Calculations on SnSiO₄ (space group F4̄3m) with SevenNet-l3i5 (machine-learned potential) yield a polycrystalline longitudinal elastic wave velocity v_l of 7.022 km/s, a polycrystalline transverse sound velocity of 2.865 km/s and a Debye temperature Θ_D from the average sound velocity of 340.7 K.
With CHGNet 0.3.0 (machine-learned potential), we obtain for TiSi₂O₆ (space group C222) (+2% biaxial strain parallel to (001)) a mean atomic volume of 16 Å^3/atom.
With DFT (PBEsol), we obtain for orthorhombic CaBr₂ (remark: without LO-TO splitting) an ω_max(Γ) of 211 cm-1.
Calculations on InNaF₄ (space group R3̄m) with DFT (PBE) (remark: doubtful) yield a harmonic average of the effective mass of holes over crystal directions of 5.134 m₀.
Calculations on a sheet of WTe2 with optB86b-vdW yield a near-Fermi-level density of states (DOS, window half-width ≈ 0.2 eV) of 0.163 states/eV per atom.
Calculations on CdSb2 (space group Pna21) with DFT (r2SCAN) yield a min. optical phonon freq. at Γ (imag. as negative) of 30.84 cm-1.
Calculations on PbLa₃N (space group Pm3̄m) (1 GPa) with DFT-LDA yield a min. optical phonon freq. at Γ (imag. as negative) of 76.67 cm-1.
With SevenNet-0 (machine-learned potential), we obtain for Hf₂SrPbO₆ (space group P4/mmm) a bulk modulus K of 167 GPa.
Calculations on Ru₃NbTi₂ (space group P4/mmm) with RPBE yield a near-Fermi-level density of states (DOS, window half-width ≈ 0.2 eV) of 0.542 states/eV per atom.
Calculations on Pb₅C₄Ge (space group R3m) with MACE-MPA-0 (machine-learned potential) yield a c44 of 14.19 GPa.
With SevenNet-0 (machine-learned potential), we obtain for NbLaCa₂O₆ (space group Pmm2) a mean atomic volume of 18 Å^3/atom.
Calculations on TiZrH₄ (space group C2/m) with DFT (PBEsol) yield a DOS at the Fermi level of 0.310 states/eV per atom.
With DFT (PBEsol), we obtain for TiHfSr₂O₆ (space group I4/m) (remark: doubtful) a harmonic average of the effective mass of holes over crystal directions of 1.825 m₀.
With DFT (PBE), we obtain for InCuO₂ (space group P4mm) (remark: doubtful: it includes the strain energy of another functional's geometry) an enthalpy of formation of -0.7 eV per atom.
Calculations on Ta2VSi6 (space group C222) with DFT (PBE) yield a mean atomic volume of 14 Å^3/atom.
Calculations on GaInO₃ (space group R3c) (uniaxially strained by +4.5% along [0001]) with DFT (PBEsol) yield a ΔE vs. the undeformed cell of 13.13 meV per atom and a uniaxial stress (+ tensile, − compressive) of 8.554 GPa.
With DFT (PBEsol), we obtain for a nanosheet of In₄TeSeS₂ (remark: doubtful) an ionization potential of 5.6 eV.
Calculations on cubic double perovskite BiBaO₃ with DFT (r2SCAN) yield a near-Fermi-level density of states (DOS, window half-width ≈ 0.2 eV) of 0.052 states/eV per atom and a total energy with respect to the C2/m structure of 22.65 meV per atom.
Calculations on MnPtAs (space group P42/mmc) (on the lattice of MnPtSb) with DFT (PBEsol) yield a calculated band gap of 0.0 eV.
With PET-OMat-S (machine-learned potential), we obtain for TiNbRu2 (space group P4/mmm) an enthalpy of formation of -0.5 eV per atom.
Calculations on Ga₂AsCl (space group P6̄m2) with DFT-LDA yield a near-Fermi-level density of states (DOS, window half-width ≈ 0.2 eV) of 0.197 states/eV per atom.
Calculations on SnF₂Br₂ (space group Cmmm) (+2.4% biaxial strain parallel to (010)) with PET-OMAD-S+D3(BJ) (machine-learned potential) yield a ΔE vs. the undeformed cell of 10.07 meV per atom and a mean in-plane normal stress in the tension-positive convention of 2.397 GPa.
With rev-vdW-DF2, we obtain for ReMo₂SnS₈ (space group P3m1) a near-Fermi-level density of states (DOS, window half-width ≈ 0.4 eV) of 0.269 states/eV per atom.
Calculations on Ga₃LuO₆ (space group Cm) with revPBE yield a calculated band gap of 2.5 eV.